otherwise H-covered Si(001)-2×1, reaction SiH3Cl(g) → SiH2Cl* + H* (dissociative adsorption) at the two atoms of one dimer (bare Si and bare Si), 2.36 nm² cell / transition-state theory on r2SCAN+rVV10 (remark: this method missed its lab check on barriers) / log10 of the reaction rate per free site in s⁻¹ from the gas at 1 Torr and 400 °C 3.9 / log10 of the reaction rate per free site in s⁻¹ from the gas at 1 Torr and 600 °C 3.4 / log10 of the reaction rate per free site in s⁻¹ from the gas at 1 Torr and 800 °C 3.1 / log10 of the reaction rate per free site in s⁻¹ from the gas at 1 Torr and 1000 °C 3.0 / log10 of the rate coefficient in s⁻¹ for crossing the barrier out of the adsorbed state at 400 °C 11.8 / log10 of the rate coefficient in s⁻¹ for crossing the barrier out of the adsorbed state at 600 °C 11.9
hydroxylated low-quartz SiO<sub>2</sub>(0001) with 9.7 geminal Si-OH per nm², etch step (*O)2Si(OH)2 + FNO(g) → (*O)2SiF(OH) + OH(NO)(g) (FNO replacing OH), periodic surface cell, 1.44 nm² in area / transition-state theory on RPBE//r2SCAN+rVV10 (remark: r2SCAN+rVV10 missed its lab check on barriers; a lower path may exist) / log10 of the reaction rate per free site (s⁻¹) from the gas at 1 Torr and 25 °C -16.2 / log10 of the reaction rate per free site (s⁻¹) from the gas at 1 Torr and 250 °C -9.1 / log10 of the reaction rate per free site (s⁻¹) from the gas at 1 Torr and 600 °C -5.1
Si<sub>0.5</sub>Ge<sub>0.5</sub>(100)-2×1 capped with one Cl per dimer atom, etch step (*Ge)(*GeCl)(*Si)SiCl + Cl2(g) → (*Ge)(*Si)SiCl2 + *GeCl2 (Cl2 breaking the Si-Ge dimer bond), periodic surface cell, 1.22 nm² in area / transition-state theory on r2SCAN+rVV10 (remark: this method missed its lab check on barriers; a lower path may exist; one random arrangement of the alloy) / log10 of the reaction rate per free site (s⁻¹) from the gas at 1 Torr and 25 °C -14.9 / log10 of the reaction rate per free site (s⁻¹) from the gas at 1 Torr and 250 °C -7.7 / log10 of the reaction rate per free site (s⁻¹) from the gas at 1 Torr and 600 °C -3.6 / log10 of the unimolecular rate constant in s⁻¹ at 25 °C, adsorbed state to transition state -8.2 / log10 of the unimolecular rate constant in s⁻¹ at 250 °C, adsorbed state to transition state 0.2